Simulation summary

- Li3CuS2 (Ibam): HSE06 calculated band gap 3.10 eV
- Sc4Ge7Cl (Cmcm): r2SCAN+rVV10 calculated band gap 0.00 eV
- AgMg3GaTe5 (C2221): HSE06 calculated band gap 2.23 eV
- Cs2MgHg2S4 (Ibam): HSE06 calculated band gap 3.45 eV
- ZnAuF7 (Imma): HSE06 calculated band gap 3.19 eV
- double perovskite Ba2CaTeO6: r2SCAN calculated band gap 4.18 eV
- BaSi5PN9 (Cm): HSE06 calculated band gap 5.25 eV
- Si3N4 (C2/m): HSE06 calculated band gap 5.17 eV [expt.: Si3N4 (amorphous): band gap = 5.0 eV (approximate value)]
- gamma-Fe2SiO4: HSE06 calculated band gap 3.09 eV
- Ag2GeTeO6 (R3): G0W0 with spin-orbit coupling calculated band gap 2.23 eV
- LiAu3Ti2O6 (C2/m): HSE06 calculated band gap 1.48 eV
- Mg3Si2Se6 (P-31c): HSE06 calculated band gap 3.19 eV
- Nb11Co10Au4Hg4Sn11 (Amm2): r2SCAN+rVV10 calculated band gap 0.00 eV
- IrAsSe (R-3): r2SCAN+rVV10 calculated band gap 0.92 eV
- BiSc3(BO3)4 (C2/c): HSE06 calculated band gap 5.39 eV
- Cs3Lu2Cl9 (R-3c): HSE06 calculated band gap 6.61 eV
- La4Gd2O9 (C2/m): HSE06 calculated band gap 4.94 eV
- TaMoFeCoSi2 (Pmn21): HSE06 calculated band gap 0.00 eV
- TaNbO5 (Pnma): HSE06 calculated band gap 4.31 eV
- cubic double perovskite Sr2AlTaO6: TASK calculated band gap 4.78 eV
- Sr4Hf3Si(BO3)8 (P-1): HSE06 calculated band gap 7.10 eV
- MnGeO4 (Pbcn): HSE06 calculated band gap 3.67 eV
- Al2Ti7O15 (C2/m): r2SCAN calculated band gap 0.00 eV
- Nb2Mo2O11 (Imm2): HSE06 calculated band gap 3.18 eV
- Nd2Se2S (Pnma): HSE06 (remark: 4f levels left out) calculated band gap 1.16 eV
- AuV13Mo14O77 (R3): HSE06 calculated band gap 2.31 eV
- Ba16Sr7PtU8O48 (P-1): HSE06 calculated band gap 2.77 eV
- MnGa2AlO6 (P-1): HSE06 calculated band gap 3.29 eV
- Cd2ZnTeSe2 (P3m1): HSE06 calculated band gap 0.81 eV
- Ba2XeO6 (Fm-3m): r2SCAN calculated band gap 2.79 eV
- RbMo2O4F5 (Pnma): HSE06+D3 calculated band gap 4.64 eV
- LiMg2Hf2TaN6 (Fddd): r2SCAN calculated band gap 0.96 eV